First-principles data

r²SCAN predicts that AuBrCs₂I₂Rb₂ (space group Cmmm) has an average electron effective mass of 0.76 mₑ. r2SCAN+rVV10 gives Cu₄GeS₈SiZn₂ (space group Pm) an average electron effective mass of 0.26 mₑ. GGA-PBEsol gives O₂S₂Sb₄SeTe (space group Cm) an average electron effective mass of 0.24 mₑ. GGA-PBEsol predicts that BaGa₄O₁₀Pb₃ (space group P1) has an average electron effective mass of 0.92 mₑ. AM05+U predicts that IO₂SbZn (space group P2₁/m) (remark: doubtful) has an average electron effective mass of 1.08 mₑ. r2SCAN+D3(BJ)-ATM gives BrO₆PtRb (space group P312) an average electron effective mass of 1.95 mₑ. WC gives HgMgS₂ (space group R3m) an average electron effective mass of 0.11 mₑ. r²SCAN predicts that Zn2SnSe4 (space group I-4) has an average electron effective mass of 0.15 mₑ.